First-principles data

Calculations on an O atom (bonded to 2 In and 1 Ga at 1.83 to 2.17 Å) in amorphous In-Ga-Zn oxide (In:Ga:Zn = 4:1:1) (defect-free, quenched sample 4) with HSE06 on r2SCAN geometries (remark: such values missed their lab check; a learned potential made the glass) yield a quadrupole coupling C_Q of ¹⁷O of 4.98 MHz.
Calculations on an O atom (bonded to 2 In, 1 Ga and 1 Zn; 3.04 Å from the defect) at interstitial H (charge -1; as H on metal; nearest metals Ga at 1.7 Å, In at 2.0 Å, In at 2.4 Å, In at 3.2 Å and Ga at 3.4 Å) in amorphous InGaZnO4 of low density (4.75 g/cm³) with LAK on r2SCAN geometries (remark: such values missed their lab check; a learned potential made the glass; usually not the lowest form at this charge; the sign means little, as η is near 1) yield a quadrupole coupling C_Q of ¹⁷O of -2.61 MHz.
With LAK on r2SCAN geometries, we obtain for an O atom (bonded to 1 In and 3 Zn at 1.93 to 2.12 Å) in amorphous In-Zn-O with In:Zn = 1:1 (pristine, quenched model 3) (remark: such values missed their lab check; a learned potential made the glass) a quadrupole coupling C_Q of ¹⁷O of 2.70 MHz.
Calculations on an O atom (bonded to 2 In, 1 Ga and 1 Zn; 2.53 Å from the defect) at interstitial H (charge -1; as H on metal; nearest metals Ga at 1.8 Å, In at 2.1 Å, Zn at 2.6 Å, Zn at 2.7 Å and In at 3.0 Å) in amorphous In-Ga-Zn-O (In:Ga:Zn = 2:1:1) with LAK on r2SCAN geometries (remark: such values missed their lab check; a learned potential made the glass; usually not the lowest form at this charge) yield a quadrupole coupling C_Q of ¹⁷O of -1.42 MHz.